DFT results

We ran DFT-r2SCAN on triclinic zirconium titanate (space group P1, triclinic) (remark: signs depend on the cell's orientation) and found that its electrons' part of the Pockels coefficient (r22) is -0.26 pm/V, its electrons' part of the Pockels coefficient (r23) is -0.23 pm/V, its electrons' part of the Pockels coefficient (r33) is 0.62 pm/V, its electrons' part of the Pockels coefficient (r43) is -0.23 pm/V, its electrons' part of the Pockels coefficient (r53) is -0.08 pm/V and its electrons' part of the Pockels coefficient (r32) is -0.22 pm/V. When monoclinic Ca1 Ga3 La1 S7 (space group P2₁, monoclinic) is calculated with DFT-r2SCAN, the rms displacement at 298 K (Ga, a) is 0.097 Å, the rms displacement at 298 K (Ga, b) is 0.103 Å, the rms displacement at 298 K (Ga, c) is 0.100 Å, the rms displacement at 298 K (S, a) is 0.108 Å, the rms displacement at 298 K (S, b) is 0.122 Å and the rms displacement at 298 K (S, c) is 0.126 Å. When holes in Ag2CuVTe4 (space group P-42m) is calculated with r²SCAN + spin-orbit coupling (remark: The undoped crystal's own electrons and holes change the coefficient by 10 μV/K or more up to 10¹⁸ per cm³ at 600 K and up to 10¹⁹ at 900 K, and the second set's often at heavier doping and lower temperature too. Those values hang on the gap, and on giving electrons and holes the same relaxation time. r2SCAN usually makes a gap too narrow), the Seebeck coefficient at 300 K (doping 1e+18 per cm³) is 448 μV/K, the Seebeck coefficient at 300 K (doping 1e+19 per cm³) is 257 μV/K, the Seebeck coefficient at 300 K (doping 1e+20 per cm³) is 115 μV/K and the Seebeck coefficient at 300 K (doping 1e+21 per cm³) is 41 μV/K. We ran PBEsol + spin-orbit coupling on hexagonal Ba1 S3 Ta1 (space group P6₃/mmc, hexagonal) and found that its phonon energy below which half of the resistivity at 77 K lies is 14 meV. When 1:2 ordered perovskite barium magnesium niobate is calculated with DFT-r2SCAN, the strongest infrared line is 198 cm-1, the strongest infrared line's intensity is 5262 km/mol, the total infrared intensity is 18202 km/mol and the highest polar longitudinal frequency is 790 cm-1. When cubic Ca4 Fe3 H22 Mg4 (space group P-43m, cubic) is calculated with DFT-r2SCAN, the highest polar longitudinal frequency is 1768 cm-1. When electron carriers in monoclinic Ga2 S1 Se2 (space group Cc, monoclinic) is calculated with r²SCAN + spin-orbit coupling, the Seebeck coefficient at 300 K (doping 1e+18 per cm³) is -303 μV/K, the Seebeck coefficient at 300 K (doping 1e+19 per cm³) is -128 μV/K and the Seebeck coefficient at 300 K (doping 1e+20 per cm³) is -35 μV/K. When holes in orthorhombic germanium monosulfide (space group Pnma, orthorhombic) is calculated with HSE06 + spin-orbit coupling, the Seebeck coefficient at 300 K (doping 1e+18 per cm³) is 516 μV/K, the Seebeck coefficient at 300 K (doping 1e+19 per cm³) is 320 μV/K, the Seebeck coefficient at 300 K (doping 1e+20 per cm³) is 146 μV/K and the Seebeck coefficient at 300 K (doping 1e+21 per cm³) is 68 μV/K. When monoclinic Co1 O4 Te1 (space group P2/m, monoclinic) (at 600 K) is calculated with r²SCAN+U+rVV10, the median free path (heat carriers) is 15 nm, the median speed (heat carriers) is 3.8 km/s and the median lifetime (heat carriers) is 3.7 ps. We ran DFT-r2SCAN on β-NaFeO2-type cadmium germanium nitride and found that its nearest neighbours (Ge–N) is 1.85 Å and its nearest neighbours (Cd–N) is 2.25 Å. We ran DFT-r2SCAN on rhombohedral barium bismuthate (space group R-3, rhombohedral) (remark: has imaginary modes) and found that its most imaginary phonon frequency is -24 cm-1, its highest phonon frequency is 573 cm-1 and its highest longitudinal phonon frequency at gamma is 526 cm-1. We ran DFT-r2SCAN on Sc2Hf2O7 (space group C2/m) (remark: without LO-TO splitting) and found that its highest zone-center phonon frequency is 924 cm-1. We ran r²SCAN and HSE06 on orthorhombic Fe2 Rb1 S3 (space group Cmcm, orthorhombic) and found that its strongest infrared line is 326 cm-1, its strongest infrared line's intensity is 506 km/mol, its total infrared intensity is 921 km/mol and its highest polar longitudinal frequency is 415 cm-1. When monoclinic As1 Ca2 Sb1 Zn1 (space group P2₁/m, monoclinic) is calculated with r²SCAN+rVV10, the highest phonon frequency is 289 cm-1, the highest longitudinal phonon frequency at gamma is 289 cm-1, the mean phonon frequency is 141 cm-1, the Debye temperature of the mean phonon frequency is 271 K, the widest phonon gap is 30 cm-1 and the zero point energy is 26.2 meV/atom. When orthorhombic Al1 Mn1 O5 Sr2 (space group Ima2, orthorhombic) (at 600 K) is calculated with r²SCAN+U, the lattice thermal conductivity within one 100 nm grain (a) is 1.2 W/(m K), the lattice thermal conductivity within one 100 nm grain (b) is 1.7 W/(m K) and the lattice thermal conductivity within one 100 nm grain (c) is 2.2 W/(m K). When hexagonal Ba1 N7 Si4 Y1 (space group P6₃mc, hexagonal) is calculated with DFT-r2SCAN, the rms displacement along one axis at 298 K (Ba) is 0.068 Å, the rms displacement along one axis at 298 K (Y) is 0.057 Å, the rms displacement along one axis at 298 K (Si) is 0.054 Å and the rms displacement along one axis at 298 K (N) is 0.067 Å. We ran DFT-r2SCAN on Sm4N2S3 (space group C2/m) (at 600 K) and found that its frequency below which heat is carried in 100 nm grains (50%) is 68 cm-1 and its frequency below which heat is carried in 100 nm grains (90%) is 175 cm-1. When trigonal Ca1 N2 Zn2 (space group P-3m1, trigonal) is calculated with DFT-r2SCAN, the rms displacement along one axis at 298 K (Ca) is 0.074 Å, the rms displacement along one axis at 298 K (Zn) is 0.077 Å and the rms displacement along one axis at 298 K (N) is 0.072 Å. We ran DFT-r2SCAN on tetragonal Co2 Fe1 Ga1 (space group P4/mmm, tetragonal) and found that its magnetisation is 1.30 T and its spin polarisation at Fermi level is 6 %. In experiments on Co2 Fe1 Ga1 (Heusler), the saturation moment per atom is 1.26 μB. We ran DFT-r2SCAN on Ag3SF (space group R3) and found that its electron Frohlich coupling is 1.08, its electron polaron binding is 21 meV, its electron polaron mass is 0.36 m_e, its hole Frohlich coupling is 2.36, its hole polaron binding is 46 meV and its hole polaron mass is 2.3 m_e. When Ti2Ni2GaBi (space group I-42d) (at 600 K) is calculated with DFT-r2SCAN, the lattice thermal conductivity within one 100 nm grain (a) is 2.9 W/(m K), the lattice thermal conductivity within one 100 nm grain (b) is 2.9 W/(m K) and the lattice thermal conductivity within one 100 nm grain (c) is 2.5 W/(m K). We ran DFT-r2SCAN on orthorhombic disilver trioxide (space group Fdd2, orthorhombic) and found that its Frohlich mass (hole) is 3.4 m_e and its Frohlich mass (electron) is 0.92 m_e. When electron carriers in scheelite-type calcium molybdate is calculated with r²SCAN + spin-orbit coupling, the Seebeck coefficient at 600 K (doping 1e+18 per cm³) is -724 μV/K, the Seebeck coefficient at 600 K (doping 1e+19 per cm³) is -526 μV/K, the Seebeck coefficient at 600 K (doping 1e+20 per cm³) is -329 μV/K and the Seebeck coefficient at 600 K (doping 1e+21 per cm³) is -147 μV/K. When tetragonal CsAuBr3 perovskite (space group I4/mmm) (at 300 K) is calculated with r²SCAN+rVV10, the lattice thermal conductivity within one 100 nm grain (a) is 0.36 W/(m K), the lattice thermal conductivity within one 100 nm grain (b) is 0.36 W/(m K) and the lattice thermal conductivity within one 100 nm grain (c) is 0.30 W/(m K).